Simulation summary

Q: What does r2SCAN+SOC give for the (100) facet of InAgAu2 (space group I-4m2, #119) (4.1 Å slab) (remark: doubtful: it includes the strain energy of another functional's geometry)?
A: The surface energy is 0.84 J/m2.

Q: What does r2SCAN give for the (010) facet of SnGeSi (space group Imma, #74) (8.4-Å-thick slab passivated with hydrogen)?
A: The electron affinity is 3.68 eV.

Task: estimate the MACE-MPA-0 (machine-learned potential) result for Bi3In4Sb (space group I4mm, #107).
Answer: formation energy -0.01 eV/atom

Task: estimate the PBEsol result for As substituting for Sb in Ba2Au4Ga3Sb (space group P-4m2) (1 in 4).
Answer: density of states within about 0.4 eV of the Fermi level 0.505 states/eV per atom

Task: estimate the r2SCAN result for a Zn-for-Al substitution (Zn_Al) (site 6 of 10) in Al5Ag3 (space group P3m1, #156) (10% Zn doping).
Answer: density of states within about 0.4 eV of the Fermi level 0.324 states/eV per atom

Q: What does PBEsol give for the (100) facet of Co5Cr (space group C2/m, #12) (7.3 Å slab) (remark: doubtful)?
A: The calculated band gap is 0.00 eV.

Q: What does PET-OMAD-S (machine-learned potential) give for Ti7BiGa4N4 (space group P-3m1) (far pair)?
A: The interaction energy of the pair (negative for attraction) is 0.353 eV.

Q: What does r2SCAN give for an I-for-S substitution (I_S) (site 3 of 5) in Hf3S5Te (space group P3m1, #156) (1 out of 20)?
A: The density of states within about 0.4 eV of the Fermi level is 0.255 states/eV per atom.

Task: estimate the PET-OMat-S (machine-learned potential) result for Sn14SiC (space group I-42m, #121).
Answer: bulk modulus 40 GPa

Q: What does LDA give for a neutral Zn monovacancy (V_Zn) (site 2 of 3) in SnZn5Ca6 (space group Immm, #71) (24-atom simulation cell, with respect to the elemental phases) (remark: doubtful: it includes the strain energy of another functional's geometry)?
A: The formation energy is 0.71 eV.

Task: estimate the vdW-DF2 result for a Zr-for-Ca substitution (Zr_Ca) in Rh2CaGe2 (space group I4/mmm, #139) (1 out of 5).
Answer: substitution energy 1.72 eV

Task: estimate the HSE06 result for the (010) surface of CaP4 (space group P21/c) (12.9 Å film).
Answer: calculated band gap 1.38 eV

Q: What does LDA give for a thin film exposing the (110) face of InZnHf2 (approximately 8 Å thick, with Ga on the outermost In sites)?
A: The density of states within about 0.2 eV of the Fermi level is 0.867 states/eV per atom.

Task: estimate the r2SCAN+SOC result for a neutral Ag vacancy in La2AgSi (space group P21/m) (32-atom cell, from the pure elements) (remark: doubtful: it includes the strain energy of another functional's geometry).
Answer: formation energy 0.82 eV

Q: What does LDA give for a neutral O interstitial (O_i) in Fe2CdO4 (space group I4_1/amd, #141) (28-atom supercell)?
A: The calculated gap between filled and empty levels is 0.060 eV.

Q: What does HSE12 give for a neutral Se vacancy in a sheet of Sn3S4Se2 (36-atom cell) (remark: doubtful)?
A: The net spin moment of the cell is 0.000 μB.

Q: What does r2SCAN give for In substituting for Cd in Rb2CdZnF6 (space group Fm-3m) (1 in 4)?
A: The lattice constant a is 8.555 Å, the mean distance from the doped site to its 6 nearest neighbours is 2.249 Å and the change in volume per atom is 1.052 %.

Q: What does PBEsol give for TaNbGe2Sb2 (space group P4mm, #99)?
A: The volume is 18.6 Å³/atom.

Task: estimate the vdW-DF2 result for Al2BaS4 (space group Cccm, #66).
Answer: formation energy -1.94 eV/atom

Q: What does WC give for a Br-for-Cl substitution (Br_Cl) in CsClF2 (space group C2/m, #12) (1 out of 8) (remark: doubtful: it includes the strain energy of another functional's geometry)?
A: The substitution energy is -0.37 eV.

Task: estimate the r2SCAN result for a Br-for-O substitution (Br_O) (next to 2 Sc and 1 Ta) in wolframite-type TaScO4 (1 out of 16).
Answer: net spin moment of the cell 1 μB

Task: estimate the PBEsol result for a Ta-for-Hf substitution (Ta_Hf) in Zn5Zr4Hf (space group P4/mmm, #123) (1 out of 4).
Answer: density of states within about 0.4 eV of the Fermi level 0.515 states/eV per atom

Task: estimate the SCAN+rVV10 result for a Sb-for-Te substitution (Sb_Te) (site 2 of 4) in Mo2TiSe2Te4 (space group P3m1, #156) (1 out of 16) (remark: doubtful: the moment doesn't fit the electron count, so bands are partly filled on this k-mesh).
Answer: calculated gap between filled and empty levels 0.000 eV

Task: estimate the HSE06 result for CoAsTe (space group P213).
Answer: lattice constant a 5.965 Å, density 8.184 g/cm³, mean distance to the nearest neighbour 2.456 Å and shortest distance between two atoms 2.419 Å